First-principles data

Q: What does DFT-r2SCAN give for ZnHgCd4Te6 (P3m1)?
A: The isotropic shear modulus μ (Hill approximation) is 14.89 GPa, the E_VRH is 39.91 GPa, the elastic constant C11 is 61.35 GPa, the elastic constant C12 is 33.18 GPa and the elastic constant C13 is 26.97 GPa.

Task: estimate the PET-MAD-S 1.6 (machine-learned potential) result for Ga6PAs5 (R3).
Answer: isotropic shear modulus μ (Hill approximation) 41.73 GPa, E_VRH 103.3 GPa, elastic constant C11 126.6 GPa, elastic constant C12 42.16 GPa, elastic constant C13 26.72 GPa and elastic constant C33 147.4 GPa

Task: estimate the MACE-MPA-0 (machine-learned potential) result for Ni5Nb (F-43m).
Answer: isotropic shear modulus μ (Hill approximation) 105.6 GPa, E_VRH 275.3 GPa, elastic constant C11 360.7 GPa, elastic constant C12 170.3 GPa, elastic constant C44 113.1 GPa and Voigt-Reuss-Hill Poisson ratio ν_VRH 0.304

Q: What does DFT-r2SCAN give for ZnLiRbTe2 (I-4m2)?
A: The isotropic shear modulus μ (Hill approximation) is 13.47 GPa, the E_VRH is 33.79 GPa, the elastic constant C11 is 54.81 GPa, the elastic constant C12 is 7.08 GPa and the elastic constant C13 is 12.02 GPa.

Q: What does PET-OMat-S (machine-learned potential) give for Ni2TaIn (P4/mmm)?
A: The isotropic shear modulus μ (Hill approximation) is 51.26 GPa, the E_VRH is 137.3 GPa, the elastic constant C11 is 201.7 GPa, the elastic constant C12 is 136.8 GPa, the elastic constant C13 is 90.47 GPa and the elastic constant C33 is 238.3 GPa.

Task: estimate the MACE-MPA-0 (machine-learned potential) result for Ni9SbSn2 (P4/mmm).
Answer: isotropic shear modulus μ (Hill approximation) 78.54 GPa, E_VRH 204.0 GPa, elastic constant C11 248.6 GPa, elastic constant C12 130.0 GPa, elastic constant C13 129.6 GPa and elastic constant C33 246.7 GPa

Q: What does PET-OMat-S (machine-learned potential) give for Cs2CaZn2Te4 (C2/m)?
A: The isotropic shear modulus μ (Hill approximation) is 10.27 GPa, the E_VRH is 25.88 GPa, the Voigt-Reuss-Hill Poisson ratio ν_VRH is 0.260, the polycrystalline longitudinal elastic wave velocity v_l is 2.599 km/s, the aggregate shear-wave velocity V_S is 1.480 km/s and the Θ_D (elastic) is 146.6 K.

Q: What does SevenNet-l3i5 (machine-learned potential) give for ordered Sn0.5625Si0.4375 (P3m1)?
A: The isotropic shear modulus μ (Hill approximation) is 18.18 GPa, the E_VRH is 48.74 GPa, the elastic constant C11 is 75.38 GPa, the elastic constant C12 is 37.53 GPa, the elastic constant C13 is 35.99 GPa and the elastic constant C33 is 88.59 GPa.

Task: estimate the MACE-MPA-0 (machine-learned potential) result for UAsSe (P4/nmm).
Answer: isotropic shear modulus μ (Hill approximation) 49.65 GPa, E_VRH 124.0 GPa, elastic constant C11 150.0 GPa, elastic constant C12 83.84 GPa, elastic constant C13 45.74 GPa and elastic constant C33 111.4 GPa

Task: estimate the MACE-MPA-0 (machine-learned potential) result for Sb3AuO6 (P2/m).
Answer: isotropic shear modulus μ (Hill approximation) 24.92 GPa, E_VRH 67.85 GPa, Voigt-Reuss-Hill Poisson ratio ν_VRH 0.361, polycrystalline longitudinal elastic wave velocity v_l 4.052 km/s, aggregate shear-wave velocity V_S 1.888 km/s and Θ_D (elastic) 253.2 K

Task: estimate the GFN1-xTB (tight binding) result for In6PAs5 (C222).
Answer: isotropic shear modulus μ (Hill approximation) 15.07 GPa, E_VRH 41.41 GPa, Voigt-Reuss-Hill Poisson ratio ν_VRH 0.374, H_V (empirical estimate) 2.276 GPa, polycrystalline longitudinal elastic wave velocity v_l 3.708 km/s and aggregate shear-wave velocity V_S 1.664 km/s

Q: What does SevenNet-l3i5 (machine-learned potential) give for Lu2NO (R-3m)?
A: The isotropic shear modulus μ (Hill approximation) is 94.34 GPa, the E_VRH is 241.3 GPa, the elastic constant C11 is 319.2 GPa, the elastic constant C12 is 125.7 GPa, the elastic constant C13 is 116.9 GPa and the elastic constant C33 is 284.4 GPa.